| Formula | Space group | Case | Theory | Remark | Result |
|---|---|---|---|---|---|
| aluminum orthovanadate | C2/m | electrons | r2SCAN + SOC | - | Seebeck coefficient at 300 K (doping 1e+18 per cm³) -817 μV/K; Seebeck coefficient at 300 K (doping 1e+19 per cm³) -619 μV/K; Seebeck coefficient at 300 K (doping 1e+20 per cm³) -421 μV/K; Seebeck coefficient at 300 K (doping 1e+21 per cm³) -227 μV/K |
| LaGaTiO5 | C2/c | holes | r2SCAN + SOC | - | Seebeck coefficient at 300 K (doping 1e+18 per cm³) 694 μV/K; Seebeck coefficient at 300 K (doping 1e+19 per cm³) 496 μV/K; Seebeck coefficient at 300 K (doping 1e+20 per cm³) 302 μV/K; Seebeck coefficient at 300 K (doping 1e+21 per cm³) 132 μV/K |
| InGa₃N₄ | P3m1 | holes | r2SCAN + SOC | The undoped crystal's own electrons and holes change the coefficient by 10 μV/K or more up to 10¹⁸ per cm³ at 900 K, and the second set's often at heavier doping and lower temperature too. Those values hang on the gap, and on giving electrons and holes the same relaxation time. r2SCAN usually makes a gap too narrow. HSE06 gives these bands a gap of 1.85 eV | Seebeck coefficient at 300 K (doping 1e+18 per cm³) 633 μV/K; Seebeck coefficient at 300 K (doping 1e+19 per cm³) 435 μV/K; Seebeck coefficient at 300 K (doping 1e+20 per cm³) 237 μV/K; Seebeck coefficient at 300 K (doping 1e+21 per cm³) 55 μV/K |
| NbRhGe | Pnma | holes | r2SCAN + SOC | The undoped crystal's own electrons and holes change the coefficient by 10 μV/K or more up to 10²¹ per cm³ at 300 K, up to 10²¹ at 600 K and up to 10²¹ at 900 K, and the second set's often at heavier doping and lower temperature too. Those values hang on the overlap, and on giving electrons and holes the same relaxation time. HSE06 gives these bands no gap | Seebeck coefficient at 300 K (doping 1e+18 per cm³) 17 μV/K; Seebeck coefficient at 300 K (doping 1e+19 per cm³) 17 μV/K; Seebeck coefficient at 300 K (doping 1e+20 per cm³) 18 μV/K; Seebeck coefficient at 300 K (doping 1e+21 per cm³) 18 μV/K |
| Y₂Ti₂O₅Se₂ | I4/mmm | holes | r2SCAN + SOC | The undoped crystal's own electrons and holes change the coefficient by 10 μV/K or more up to 10¹⁹ per cm³ at 600 K and up to 10²⁰ at 900 K, and the second set's often at heavier doping and lower temperature too. Those values, of which some even have their sign reversed, hang on the gap, and on giving electrons and holes the same relaxation time. r2SCAN usually makes a gap too narrow. HSE06 gives these bands a gap of 1.13 eV | Seebeck coefficient at 300 K (doping 1e+18 per cm³) 476 μV/K; Seebeck coefficient at 300 K (doping 1e+19 per cm³) 278 μV/K; Seebeck coefficient at 300 K (doping 1e+20 per cm³) 89 μV/K; Seebeck coefficient at 300 K (doping 1e+21 per cm³) 66 μV/K |
| K2SrBe2F8 | R-3m | electrons | r2SCAN + SOC | - | Seebeck coefficient at 300 K (doping 1e+18 per cm³) -421 μV/K; Seebeck coefficient at 300 K (doping 1e+19 per cm³) -229 μV/K; Seebeck coefficient at 300 K (doping 1e+20 per cm³) -77 μV/K |
| ZrSnO₃ | R3̄ | holes | HSE06 + SOC | - | Seebeck coefficient at 300 K (doping 1e+18 per cm³) 417 μV/K; Seebeck coefficient at 300 K (doping 1e+19 per cm³) 226 μV/K; Seebeck coefficient at 300 K (doping 1e+20 per cm³) 76 μV/K |
| B₂CS | I4̄2d | holes | HSE06 + SOC | - | Seebeck coefficient at 300 K (doping 1e+18 per cm³) 467 μV/K; Seebeck coefficient at 300 K (doping 1e+19 per cm³) 274 μV/K; Seebeck coefficient at 300 K (doping 1e+20 per cm³) 109 μV/K; Seebeck coefficient at 300 K (doping 1e+21 per cm³) 36 μV/K |
| Ba₅P₄ | Cmce | electrons | HSE06 + SOC | - | Seebeck coefficient at 300 K (doping 1e+18 per cm³) -704 μV/K; Seebeck coefficient at 300 K (doping 1e+19 per cm³) -506 μV/K; Seebeck coefficient at 300 K (doping 1e+20 per cm³) -310 μV/K; Seebeck coefficient at 300 K (doping 1e+21 per cm³) -127 μV/K |
| BaMg2Al2N4 | Cm | holes | HSE06 + SOC | - | Seebeck coefficient at 300 K (doping 1e+18 per cm³) 596 μV/K; Seebeck coefficient at 300 K (doping 1e+19 per cm³) 398 μV/K; Seebeck coefficient at 300 K (doping 1e+20 per cm³) 211 μV/K; Seebeck coefficient at 300 K (doping 1e+21 per cm³) 82 μV/K |
| In₂TeS₂ | I4₁md | holes | r2SCAN + SOC | - | Seebeck coefficient at 300 K (doping 1e+18 per cm³) 626 μV/K; Seebeck coefficient at 300 K (doping 1e+19 per cm³) 431 μV/K; Seebeck coefficient at 300 K (doping 1e+20 per cm³) 258 μV/K; Seebeck coefficient at 300 K (doping 1e+21 per cm³) 111 μV/K |
| Ag₃Sn₂Si₃P₆ | I4̄3m | holes | r2SCAN + SOC | The undoped crystal's own electrons and holes change the coefficient by 10 μV/K or more up to 10¹⁸ per cm³ at 300 K, up to 10¹⁹ at 600 K and up to 10²⁰ at 900 K, and the second set's often at heavier doping and lower temperature too. Those values, of which some even have their sign reversed, hang on the gap, and on giving electrons and holes the same relaxation time. r2SCAN usually makes a gap too narrow. HSE06 gives these bands a gap of 0.49 eV | Seebeck coefficient at 300 K (doping 1e+18 per cm³) 630 μV/K; Seebeck coefficient at 300 K (doping 1e+19 per cm³) 464 μV/K; Seebeck coefficient at 300 K (doping 1e+20 per cm³) 264 μV/K; Seebeck coefficient at 300 K (doping 1e+21 per cm³) 52 μV/K |
| strontium hexafluorogermanate | Fm3̄m | electrons | HSE06 + SOC | - | Seebeck coefficient at 300 K (doping 1e+18 per cm³) -430 μV/K; Seebeck coefficient at 300 K (doping 1e+19 per cm³) -238 μV/K; Seebeck coefficient at 300 K (doping 1e+20 per cm³) -83 μV/K |
| potassium tetraselenoantimonate | R3c | holes | HSE06 + SOC | - | Seebeck coefficient at 300 K (doping 1e+18 per cm³) 564 μV/K; Seebeck coefficient at 300 K (doping 1e+19 per cm³) 368 μV/K; Seebeck coefficient at 300 K (doping 1e+20 per cm³) 192 μV/K; Seebeck coefficient at 300 K (doping 1e+21 per cm³) 72 μV/K |
| CsLuW₂O₈ | P2/c | electrons | HSE06 + SOC | The electrons are so heavy that they may hop rather than move in bands, which the calculation assumes | Seebeck coefficient at 300 K (doping 1e+18 per cm³) -699 μV/K; Seebeck coefficient at 300 K (doping 1e+19 per cm³) -501 μV/K; Seebeck coefficient at 300 K (doping 1e+20 per cm³) -304 μV/K; Seebeck coefficient at 300 K (doping 1e+21 per cm³) -119 μV/K |
| Ga2S3 | Imm2 | electrons | HSE06 + SOC | - | Seebeck coefficient at 300 K (doping 1e+18 per cm³) -323 μV/K; Seebeck coefficient at 300 K (doping 1e+19 per cm³) -144 μV/K; Seebeck coefficient at 300 K (doping 1e+20 per cm³) -41 μV/K |
| Na2S5 | Pnma | electrons | HSE06 + SOC | - | Seebeck coefficient at 300 K (doping 1e+18 per cm³) -650 μV/K; Seebeck coefficient at 300 K (doping 1e+19 per cm³) -452 μV/K; Seebeck coefficient at 300 K (doping 1e+20 per cm³) -260 μV/K; Seebeck coefficient at 300 K (doping 1e+21 per cm³) -96 μV/K |
| Cu3Mg2SbO6 | R-3c | holes | HSE06 + SOC | - | Seebeck coefficient at 300 K (doping 1e+18 per cm³) 722 μV/K; Seebeck coefficient at 300 K (doping 1e+19 per cm³) 524 μV/K; Seebeck coefficient at 300 K (doping 1e+20 per cm³) 329 μV/K; Seebeck coefficient at 300 K (doping 1e+21 per cm³) 164 μV/K |
| Cd₃BeO₄ | Pmn2₁ | holes | r2SCAN + SOC | The undoped crystal's own electrons and holes change the coefficient by 10 μV/K or more up to 10¹⁹ per cm³ at 900 K, and the second set's often at heavier doping and lower temperature too. Those values, of which some even have their sign reversed, hang on the gap, and on giving electrons and holes the same relaxation time. r2SCAN usually makes a gap too narrow. HSE06 gives these bands a gap of 1.84 eV | Seebeck coefficient at 300 K (doping 1e+18 per cm³) 567 μV/K; Seebeck coefficient at 300 K (doping 1e+19 per cm³) 372 μV/K; Seebeck coefficient at 300 K (doping 1e+20 per cm³) 202 μV/K; Seebeck coefficient at 300 K (doping 1e+21 per cm³) 115 μV/K |
| AgCuS | Cmcm | holes | HSE06 + SOC | - | Seebeck coefficient at 300 K (doping 1e+18 per cm³) 448 μV/K; Seebeck coefficient at 300 K (doping 1e+19 per cm³) 254 μV/K; Seebeck coefficient at 300 K (doping 1e+20 per cm³) 95 μV/K; Seebeck coefficient at 300 K (doping 1e+21 per cm³) 49 μV/K |
| Rb₂O₂H₂SeCl₄ | Cmc2₁ | holes | HSE06 + SOC | - | Seebeck coefficient at 300 K (doping 1e+18 per cm³) 600 μV/K; Seebeck coefficient at 300 K (doping 1e+19 per cm³) 403 μV/K; Seebeck coefficient at 300 K (doping 1e+20 per cm³) 215 μV/K; Seebeck coefficient at 300 K (doping 1e+21 per cm³) 76 μV/K |
| Sr₃GaN₃ | P6₃/m | holes | HSE06 + SOC | - | Seebeck coefficient at 300 K (doping 1e+18 per cm³) 686 μV/K; Seebeck coefficient at 300 K (doping 1e+19 per cm³) 488 μV/K; Seebeck coefficient at 300 K (doping 1e+20 per cm³) 292 μV/K; Seebeck coefficient at 300 K (doping 1e+21 per cm³) 116 μV/K |
| chalcopyrite CGSe | - | holes | r2SCAN + SOC | The undoped crystal's own electrons and holes change the coefficient by 10 μV/K or more up to 10¹⁸ per cm³ at 600 K and up to 10¹⁹ at 900 K, and the second set's often at heavier doping and lower temperature too. Those values, of which some even have their sign reversed, hang on the gap, and on giving electrons and holes the same relaxation time. r2SCAN usually makes a gap too narrow. HSE06 gives these bands a gap of 1.30 eV | Seebeck coefficient at 300 K (doping 1e+18 per cm³) 468 μV/K; Seebeck coefficient at 300 K (doping 1e+19 per cm³) 284 μV/K; Seebeck coefficient at 300 K (doping 1e+20 per cm³) 148 μV/K; Seebeck coefficient at 300 K (doping 1e+21 per cm³) 67 μV/K |
| BaCaGeO₄ | P2₁/m | holes | HSE06 + SOC | - | Seebeck coefficient at 300 K (doping 1e+18 per cm³) 710 μV/K; Seebeck coefficient at 300 K (doping 1e+19 per cm³) 511 μV/K; Seebeck coefficient at 300 K (doping 1e+20 per cm³) 313 μV/K; Seebeck coefficient at 300 K (doping 1e+21 per cm³) 115 μV/K |